Computed values

Formula	Space group	Case	Functional	Remark	Energy difference ΔE with respect to the zincblende phase [meV/atom]
wurtzite carborundum	-	initially wurtzite	GGA-PBE	-	5.58
wurtzite zinc monosulfide	-	-	PET-MAD-S 1.6 (machine-learned potential)	-	3.25
zinc monoselenide (ZnSe)	No. 194	-	SevenNet-l3i5 (machine-learned potential)	-	307.6
ZnO	P63/mmc	-	vdW-DF-cx	-	331.6
wurtzite GaP	P63mc	-	GGA-PBE	-	9.43
wurtzite gallium monoarsenide	No. 186	-	RPBE	-	13.72
boron monophosphide (BP)	No. 194	-	GFN1-xTB (tight binding)	-	516.2
cadmium monosulfide (CdS)	No. 187	-	r2SCAN+D3(BJ)	-	272.8
rock-salt magnesium selenide	No. 225	-	HSE06+D3(BJ)	doubtful: it includes the strain energy of another functional's geometry	-82.04
rock-salt indium mononitride	-	unrelaxed symmetry: Cmcm	DFT-LDA	-	129.8
aluminium nitride (AlN)	No. 194	NiAs-type starting geometry	LDA (VWN)	doubtful: it includes the strain energy of another functional's geometry	242.6
NiAs-type aluminium arsenide	-	-	GFN1-xTB (tight binding)	doubtful: it relaxed to a cell whose proportions differ from the given one's by over 8%	-40.69